According to r²SCAN+rVV10, NbN (100) (Fm-3m) grown on TaB (001) (Cmcm) has a work of separation of 3.38 J/m², a shortest distance across of 2.15 Å and a contact potential of -0.576 eV.

At the r²SCAN+rVV10 level, CdS (11-20) (P6<sub>3</sub>mc) grown on SbI<sub>3</sub> (0001) (R-3) shows a work of separation of 0.196 J/m², a shortest distance across of 3.53 Å and an interface dipole of 0.165 eV.

At the r²SCAN+rVV10 level, Ta<sub>2</sub>B (001) (I4/mcm) grown on LiOH (001) (P4/nmm) (remark: this method failed a lab check: work of separation) shows a work of separation of 0.525 J/m².

According to r²SCAN+rVV10, LaGa<sub>2</sub> (10-12) (P6/mmm) grown on B<sub>4</sub>C (010) (Cm) (remark: this method failed a lab check: work of separation) has a work of separation of 3.48 J/m².

At the r²SCAN+rVV10 level, TiN (100) (Fm-3m) grown on AuZn (110) (Pm-3m) shows a work of separation of 1.49 J/m², a shortest distance across of 2.23 Å and a contact potential of -2.07 eV.

According to r²SCAN+rVV10, AlN (11-20) (P6<sub>3</sub>mc) grown on RbTmS<sub>2</sub> (10-14) (R-3m) has a work of separation of 0.862 J/m², a shortest distance across of 2.31 Å and an interface dipole of 1.08 eV.

At the r²SCAN+rVV10 level, the CdS(0001)A [P6_3mc]/Ag2BaSnSe4(010) [I222] interface shows a work of separation of 0.647 J/m², a shortest distance across of 2.50 Å and an interface dipole of -0.375 eV.

According to r²SCAN+rVV10, ZnSiN<sub>2</sub> (010) (Pna2<sub>1</sub>) grown on GeAsSe (001) (Pnna), fit 2 has a work of separation of 0.662 J/m², a shortest distance across of 2.55 Å and an interface dipole of 1.01 eV.

At the r²SCAN+rVV10 level, NdPO<sub>4</sub> (010) (P2<sub>1</sub>/c) grown on P (010) (Cmce) shows a work of separation of 0.343 J/m², a shortest distance across of 3.01 Å and an interface dipole of 0.197 eV.

At the r²SCAN+rVV10 level, LaZn<sub>5</sub> (11-21) (P6/mmm) grown on AlGaN<sub>2</sub> (010) (Pmc2<sub>1</sub>) [wurtzite (10-10)] (remark: this method failed a lab check: work of separation) shows a work of separation of 2.21 J/m².

According to r²SCAN+rVV10, PrOBr (001) (P4/nmm) grown on CsPbBr<sub>3</sub> (010) (Pnma) has a work of separation of 0.276 J/m², a shortest distance across of 3.15 Å and an interface dipole of -0.167 eV.

At the r²SCAN+rVV10 level, Fm-3m K2S(111) on Fm-3m BaS(100) shows a work of separation of 0.383 J/m², a shortest distance across of 3.05 Å and an interface dipole of -1.11 eV.

At the r²SCAN+rVV10 level, VN (100) (Fm-3m) grown on BaNb<sub>4</sub>O<sub>6</sub> (001) (P4/mmm) shows a work of separation of 2.36 J/m², a shortest distance across of 2.13 Å and a contact potential of 0.565 eV.

According to r²SCAN+rVV10, P63mc BeO(10-10) on P-4m2 Si3Ge(210) [diamond structure (310)] has a work of separation of 0.836 J/m², a shortest distance across of 1.81 Å and an interface dipole of -0.531 eV.

According to r²SCAN+rVV10, Cmcm TiSi2(010) on Fm-3m PrN(100) (remark: this method failed a lab check: work of separation) has a work of separation of 3.27 J/m².

At the r²SCAN+rVV10 level, Ta<sub>2</sub>C (10-10) (P-3m1) grown on BAs (100) (F-43m), fit 2 (remark: this method failed a lab check: work of separation) shows a work of separation of 3.32 J/m².

According to r²SCAN+rVV10, ZnSe<sub>2</sub> (100) (Pa-3) grown on SnTe (100) (Fm-3m) has a work of separation of 0.486 J/m², a shortest distance across of 3.00 Å and an interface dipole of -0.0752 eV.

According to r²SCAN+rVV10, ZnPdF<sub>6</sub> (0001) (R-3) grown on Al<sub>2</sub>O<sub>3</sub> (0001) (R-3c), fit 2 has a work of separation of 1.97 J/m², a shortest distance across of 1.92 Å and an interface dipole of 1.82 eV.

At the r²SCAN+rVV10 level, Pm-3m NbRh3(110) on Fm-3m CaS(100), fit 2 (remark: this method failed a lab check: work of separation) shows a work of separation of 1.50 J/m².

At the r²SCAN+rVV10 level, Ta<sub>2</sub>C (10-10) (P-3m1) grown on MgSiN<sub>2</sub> (100) (Pna2<sub>1</sub>) (remark: this method failed a lab check: work of separation) shows a work of separation of 4.06 J/m².

According to r²SCAN+rVV10, GaSb (110) (F-43m) grown on K<sub>3</sub>Bi (0001) (P6<sub>3</sub>/mmc), fit 2 has a work of separation of 0.307 J/m², a shortest distance across of 3.37 Å and an interface dipole of 1.68 eV.

According to r²SCAN+rVV10, F-43m CdSe(110) on Fd-3m Gd2Ti2O7(110) has a work of separation of 0.455 J/m², a shortest distance across of 2.25 Å and an interface dipole of 1.25 eV.

At the r²SCAN+rVV10 level, ZnTe (110) (F-43m) grown on Bi<sub>2</sub>O<sub>2</sub>Te (103) (I4/mmm) shows a work of separation of 0.574 J/m², a shortest distance across of 1.97 Å and an interface dipole of 0.612 eV.

According to r²SCAN+rVV10, Al<sub>2</sub>O<sub>3</sub> (01-12) (R-3c) grown on ScAlN<sub>2</sub> (010) (Pmc2<sub>1</sub>) [wurtzite (10-10)] has a work of separation of 2.33 J/m², a shortest distance across of 2.04 Å and an interface dipole of 1.69 eV.

At the r²SCAN+rVV10 level, BeF<sub>2</sub> (10-10) (P3<sub>1</sub>21) grown on ScAlO<sub>3</sub> (100) (Pnma), fit 2 shows a work of separation of 1.81 J/m², a shortest distance across of 1.57 Å and an interface dipole of 1.17 eV.

According to r²SCAN+rVV10, TiSe<sub>2</sub> (0001) (P-3m1) grown on YAg (110) (Pm-3m) has a work of separation of 1.94 J/m², a shortest distance across of 2.70 Å and a contact potential of 2.12 eV.

At the r²SCAN+rVV10 level, Pm-3m LaZn(110) on P63/mmc CuS(0001) shows a work of separation of 3.43 J/m², a shortest distance across of 2.40 Å and a contact potential of -0.627 eV.

According to r²SCAN+rVV10, ZnSe (100) (F-43m) grown on Bi<sub>2</sub>MoO<sub>6</sub> (100) (Pca2<sub>1</sub>), fit 4 has a work of separation of 0.690 J/m², a shortest distance across of 1.98 Å and an interface dipole of 0.146 eV.

At the r²SCAN+rVV10 level, CaCO<sub>3</sub> (0001) (R-3c) grown on SrAu<sub>2</sub>O<sub>4</sub> (110) (I4<sub>1</sub>/a) shows a work of separation of 1.37 J/m², a shortest distance across of 2.09 Å and an interface dipole of -1.45 eV.

According to r²SCAN+rVV10, W (100) (Im-3m) grown on PdAs<sub>2</sub> (100) (Pa-3) has a work of separation of 3.89 J/m², a shortest distance across of 2.52 Å and a contact potential of -0.508 eV.

At the r²SCAN+rVV10 level, Fm-3m Au(100) on Pm-3m BaZrO3(100) (remark: this method failed a lab check: work of separation) shows a work of separation of 1.19 J/m².

According to r²SCAN+rVV10, InP (111)B (F-43m) grown on YSF (0001) (P6<sub>3</sub>/mmc) has a work of separation of 0.631 J/m², a shortest distance across of 2.14 Å and an interface dipole of -0.502 eV.